Calculated properties

- monoclinic Pb$_3$MgI$_8$ (P2/m, #10), free-standing 2D crystal, thickness 1 layer: PBE+D3(BJ) ⟨d$_{NN}$⟩ 3.108 angstrom, out-of-plane distance between the outermost atoms 3.917 angstrom, lattice parameter along the a axis 4.408 angstrom, cell length b 15.59 angstrom
- ZrO2 (P42/nmc), (100) surface, 7.2 Å film: DFT (PBE) (remark: doubtful: it includes the strain energy of another functional's geometry) surface formation energy 0.99 J m-2; vs measured: ZrO2 (tetragonal, P42/nmc): mean surface energy = 0.9 J/m² (nanostructure, surface enthalpy, nanocrystalline samples, area from XRD crystallite size, oxide melt solution calorimetry)
- D019 Co$_3$Nb, (0001) slab, 8.3-Å-thick slab: DFT (PBE) density of states N(E) averaged over approximately E$_F$ ± 0.2 eV 1.802 states/eV per atom
- tetragonal NbNO (I4$_1$md, #109), (100) slab, 5.9-Å-thick slab: HSE06@PBE E$_{vac}$ − E$_{VBM}$ 7.00 eV